First-principles data

crystal, space group, case, functional, vL (polycrystal) [km/s], vt (polycrystal) [km/s], Debye temperature ΘD from the average sound velocity [K], expt.
ZrIr7, Fm-3m, -, PET-OMat-S (machine-learned potential), 5.168, 2.996, 400.6, -
cubic LaH2, -, -, MACE-MPA-0 (machine-learned potential), 4.888, 2.733, 369.1, Debye temperature = 243 K
monoclinic intermetallic MnCo2Pt5Ni2, No. 10, -, DFT (PBEsol), 4.881, 2.607, 367.5, -
cubic Ba2CdSeO6, No. 225, -, DFT (PBEsol), 5.536, 3.017, 420.5, -
ZrAu7, Fm-3m, -, PET-OMat-S (machine-learned potential), 3.280, 1.169, 149.9, -
monoclinic MnFeB8 (manganese iron boride), No. 10, -, r2SCAN meta-GGA, 11.45, 7.210, 1226, -
orthorhombic intermetallic Cr2Ni2AgAu3, No. 69, -, r2SCAN meta-GGA, 4.019, 1.896, 257.5, -
rhombohedral intermetallic Sr3Bi2, No. 167, -, DFT (PBEsol), 2.609, 1.242, 117.2, -
B2 HfRu, No. 221, -, PET-OMat-S (machine-learned potential), 4.895, 2.691, 347.1, -
hexagonal ScTiPbN (scandium titanium lead nitride), No. 187, -, DFT (PBEsol), 5.213, 3.013, 396.7, -
monoclinic InAl2As3 (indium aluminum arsenide), No. 8, Cm ordering, MACE-MPA-0+D3(BJ) (machine-learned potential), 5.059, 2.536, 291.7, -
monoclinic Nb2CoSb (niobium cobalt antimonide), No. 11, -, r2SCAN meta-GGA, 5.279, 2.831, 361.6, -